First-principles data

[PET-MAD-S 1.6 (machine-learned potential)] ordered Hf0.5Zr0.5 [Cm] (remark: without LO-TO splitting): highest Γ-point phonon frequency = 170 cm-1
[DFT (r2SCAN)] Al8Mn4Zr [I4/mmm], at 8 GPa: lattice parameter a = 8.506 angstrom, lattice constant c = 4.768 angstrom, theoretical density = 5.072 g cm⁻³, mean distance to the closest neighbouring atom = 2.501 angstrom, shortest bond length from Zr to its first coordination sphere = 2.911 angstrom, longest Zr–X distance (X = first-shell neighbor) = 3.235 angstrom
[DFT (r2SCAN)] SnIn3Cu2 [Amm2], at 1.5 GPa: lattice parameter a = 4.392 angstrom, unit cell dimension b = 3.244 angstrom, lattice constant c = 17.14 angstrom, theoretical density = 8.024 g cm⁻³, mean distance to the closest neighbouring atom = 2.806 angstrom
[DFT-PBE] CuAu-ordered Al0.5Ga0.5As (remark: doubtful): total (electronic + ionic) dielectric constant = 14.1
[DFT-PBE] SnS2 (tin disulfide) [Fd-3m], -0.5% equibiaxial strain in (001): strain energy E_s = 0.254 meV per atom, direction-averaged in-plane stress σ_ip (positive for tension) = -0.326 GPa
[GFN1-xTB (tight binding)] ordered W0.5Mo0.5Se2 [P-6m2], +2.4% equibiaxial strain in (0001) (remark: without LO-TO splitting): highest Γ-point phonon frequency = 294 cm-1
[AM05+U] ZnMg2O3 [P-3m1]: CBM effective mass = 0.31 m_e
[DFT (LDA)] P2Te3 [Pnma] (remark: doubtful: it includes the strain energy of another functional's geometry): formation energy from the elements = 0.14 eV atom⁻¹